Task: estimate the r²SCAN result for Al1 Fe3 Lu2 (R$\bar{3}$m, no. 166).
Answer: max. atomic moment 2.48 μB, μ_0M_s 0.00 T, absolute spin polarisation at the Fermi level 0.00 % and ferromagnetic stabilization energy relative to the lowest competing magnetic order -59 meV per magnetic atom

Task: estimate the r²SCAN result for HgSO$_4$ (mercuric sulfate) (Pmn2$_1$, no. 31).
Answer: shear elastic modulus 21 GPa and Young's modulus E 58 GPa

Q: What does r2SCAN+rVV10 give for SrAg2SiSe4 (I-42m)?
A: The volumetric mass density is 5.46 g cm⁻³, the E$_{compound}$ − E$_{competing}$ phases is 6 meV per atom and the energy of cohesion is 3.85 eV atom⁻¹.

Task: estimate the r²SCAN result for Lu2CBi (P63/mmc).
Answer: shear elastic modulus 53 GPa and Young's modulus E 133 GPa

Q: What does r²SCAN give for Ag1 Al15 Mg8 O32 (R$\bar{3}$m, no. 166) (remark: the magnetic order is undecided)?
A: The max. atomic moment is 0.76 μB, the μ_0M_s is 0.04 T and the ferromagnetic stabilization energy relative to the lowest competing magnetic order is 0.0 meV per magnetic atom.

Q: What does r²SCAN give for Al1 Fe2 Tm1 (P6$_3$/mmc, no. 194)?
A: The formation energy from the elements is -0.24 eV atom⁻¹.

Task: estimate the r2SCAN+D4 result for As1 Sb1 Te3 (R3m, no. 160).
Answer: atomic volume 30.7 Å³ per atom

Q: What does r2SCAN+U give for F48 Mo8 Sc1 Y7 (R$\bar{3}$, no. 148)?
A: The volumetric mass density is 3.53 g cm⁻³ and the E$_{compound}$ − E$_{competing}$ phases is 48 meV per atom.

Q: What does r²SCAN give for Al2 Pd13 (C2/m, no. 12)?
A: The net magnetization is 0.00 Bohr magnetons per atom.

Task: estimate the r²SCAN result for a (10$\bar{1}$2) slab of Au1 Ge1 Sm1 (P6$_3$mc, no. 186).
Answer: r2SCAN E$_{ads}$(H$_2$, molecular) -0.23 eV

Q: What does r2SCAN+rVV10 give for Br3 Gd1 I3 Li3 (R3, no. 146)?
A: The bulk modulus B is 23 GPa.

Task: estimate the r²SCAN result for a (001) slab of Al4 Pd4 Pt5 (I4/m, no. 87) (slab: large).
Answer: F adsorption energy (r2SCAN) -1.943 eV

Task: estimate the r²SCAN result for a (100) slab of chalcopyrite MgSnAs$_2$ (I$\bar{4}$2d, no. 122).
Answer: E$_{surf}$ 0.74 J/m^2

Task: estimate the HSE result for Cl1 Sb2 Te1 (R$\bar{3}$m, no. 166).
Answer: calculated E$_g$^dir 0.15 eV and calculated energy gap including spin-orbit interaction 0.00 eV

Task: estimate the mBJ result for CrN$_2$ (chromium dinitride) (P6$_3$/mmc, no. 194).
Answer: calculated difference between the lowest direct gap and the fundamental band gap in mBJ 0.00 eV

Task: estimate the r2SCAN+rVV10 result for Cs2 Hg1 Si1 Te4 (I$\bar{4}$2m, no. 121).
Answer: net magnetization 0.00 Bohr magnetons per atom